{"compound": "ordered In0.75Ga0.25Se0.5S0.5", "space_group": "Cm", "method": "HSE06+D3", "remark": "doubtful: it relaxed to a cell whose proportions differ from the given one's by over 8%", "volume per atom [Å^3/atom]": 26.1}
{"compound": "NbRh", "system": "(001) film, about 11 Å thick, with Ta for the outermost Nb", "method": "DFT-r2SCAN", "density of states within about 0.2 eV of the Fermi energy [states/eV per atom]": 0.642}
{"compound": "AgSrO2", "space_group": "P4/mmm", "method": "SG4", "density of states within about 0.4 eV of the Fermi energy [states/eV per atom]": 0.152}
{"compound": "Ga2Cu3Pd3", "space_group": "Pmmm", "method": "DFT-PBEsol", "density of states within about 0.4 eV of the Fermi energy [states/eV per atom]": 0.296}
{"compound": "Nb4GaC2P", "space_group": "P-6m2", "system": "neutral Nb interstitial, 32-atom cell", "method": "DFT-r2SCAN", "largest host-atom relaxation distance [Å]": 1.948}
{"compound": "Zn2MgCaSe4", "space_group": "Amm2", "method": "DFT-r2SCAN", "formation energy [eV per atom]": -1.21}
{"compound": "LiSbSe2", "space_group": "I41/amd", "method": "DFT-PBEsol", "B0 [GPa]": 50}
{"compound": "ZrCdTlF7", "space_group": "Cmcm", "system": "substitutional In impurity at the Cd site, 1 out of 4", "method": "DFT-PBEsol", "ΔE_sub [eV]": 0.94}
{"compound": "ordered Al0.25In0.75O", "space_group": "Amm2", "method": "rSCAN", "computed electronic band gap [eV]": 1.75}
{"compound": "TlO3Cl", "space_group": "R3m", "system": "neutral Tl monovacancy, supercell of 35 atoms", "method": "DFT-HSE06", "remark": "doubtful", "total magnetic moment per cell [Bohr magnetons]": 0.000, "maximum spin magnetic moment on a single atom [Bohr magnetons]": 0.000}
{"compound": "Y5InTe4", "system": "(001) film, about 9 Å thick (on the ordered crystal's own axes), with Al for the outermost In", "method": "DFT-PBEsol", "vacuum work function [eV]": 3.27}
{"compound": "Sn2Sc6Si", "space_group": "P-62m", "system": "(10-10)-oriented surface, film 13.3 angstroms in thickness", "method": "r2SCAN+SOC", "vacuum work function [eV]": 3.63}
{"compound": "GaInCa3", "space_group": "Cmcm", "system": "(001)-oriented surface, film 7.9 angstroms in thickness", "method": "DFT-r2SCAN", "avg. NN distance rNN [Å]": 3.191, "film thickness (nucleus to nucleus) [Å]": 5.431, "shortest interatomic distance d_min [Å]": 3.148}
{"compound": "rutile titanium dioxide", "space_group": "P4_2/mnm", "system": "substitutional Co impurity at the Ti site, 1 out of 16", "method": "DFT-HSE06", "remark": "doubtful", "computed widest band gap in the vicinity of the Fermi level [eV]": 1.079, "measured": "undoped TiO2 (rutile, P42/mnm): band gap 3.0 eV (bulk)"}
{"compound": "HfSeTe", "space_group": "Cm", "system": "neutral Hf monovacancy (next to 4 Se and 2 Te), supercell of 27 atoms", "method": "rVV10", "density of states within about 0.4 eV of the Fermi energy [states/eV per atom]": 0.410}
{"compound": "Sr6TeSe2I6", "space_group": "C2/m", "method": "rMS-RPBEl", "remark": "doubtful", "average electron effective mass [m_0]": 0.77}
{"compound": "Rb2AgRhCl6", "space_group": "P-3m1", "system": "(10-10) surface, 12.0 Å film", "method": "HISS", "computed electronic band gap [eV]": 3.66}
{"compound": "Ni5PdFe6", "space_group": "Cmmm", "method": "MACE-MPA-0 (machine-learned potential)", "B0 [GPa]": 175}
{"compound": "ordered Hf0.5Zr0.5S0.5Se1.5", "space_group": "P2/m", "system": "substitutional P impurity at the Se site (site 2 of 3), 1 out of 12", "method": "r2SCAN+D3(BJ)", "lattice parameter a [Å]": 6.460, "b lattice parameter [Å]": 3.730, "c-axis lattice parameter [Å]": 12.09, "mean dopant-site bond length (CN = 3) [Å]": 2.546, "relative variation of the volume per atom [%]": -1.885}
{"compound": "CuAu-ordered copper indium sulfide", "system": "substitutional Co impurity at the In site, 1 out of 8", "method": "DFT-PBEsol", "remark": "doubtful: it includes the strain energy of another functional's geometry", "ΔE_sub [eV]": 1.04}
{"compound": "ordered Mg0.25Hg0.75S0.25Te0.75", "space_group": "Cm", "method": "MACE-MPA-0 (machine-learned potential)", "volume per atom [Å^3/atom]": 33.7}
{"compound": "ordered Hf0.5Zr1.5MoGe2", "space_group": "Amm2", "method": "PET-OMat-S (machine-learned potential)", "transverse sound velocity vt of the polycrystalline aggregate [km s⁻¹]": 3.264, "Debye temperature derived from elastic moduli [K]": 411.9}
{"compound": "NbTiCN", "space_group": "P-6m2", "method": "r2SCAN+SOC", "density of states within about 0.4 eV of the Fermi energy [states/eV per atom]": 0.469}
{"compound": "CsZnAs", "space_group": "C2/m", "system": "(010) surface, 6.3 Å film", "method": "r2SCAN+SOC", "remark": "doubtful: it includes the strain energy of another functional's geometry", "surface energy γ [J/m2]": 0.43}